DFT results

Within PBEsol, ordered In0.5Al0.5N (Cm) (+1.6% biaxial strain parallel to (001), zero out-of-plane strain) is found to have an electron effective mass of 0.14 m0.

sodium germanate (Na2GeO3) (Cmc21) (15 GPa) was studied in mBJ, where its electron effective mass equals 0.63 m0.

ordered In0.5Ga0.375Al0.125N (P-4) was studied in PBEsol, where its electron effective mass equals 0.08 m0.

Cd3Pb2Se4Te (Cm) was studied in PBE, where its electron effective mass equals 0.30 m0.

LiLaV2O7 (I-4m2) (+1% uniaxial strain parallel to [110]) was studied in r²SCAN, where its electron effective mass equals 0.50 m0.

Within PBE, ordered Sn0.2Si0.8 (Cm) (remark: doubtful: the gap is so narrow that the bands may be inverted) is found to have an electron effective mass of 0.25 m0.

GaAl2P2As (P3m1) was studied in LDA, where its electron effective mass equals 0.33 m0.

LaCuPCl (R3m) was studied in PBE, where its electron effective mass equals 1.01 m0.

Within mBJ, Ge2N2O (Cmc21) is found to have an electron effective mass of 0.38 m0.

Within LDA, Ti2N2O (Cmc21) is found to have an electron effective mass of 0.93 m0.

Within PBE, SnSi2 (Imm2) (under +3.38% shear between [010] and [001]) (remark: doubtful: the gap is so narrow that the bands may be inverted) is found to have an electron effective mass of 0.21 m0.

Within LDA, Mg2Cd2CaZnO6 (Cm) is found to have an electron effective mass of 0.25 m0.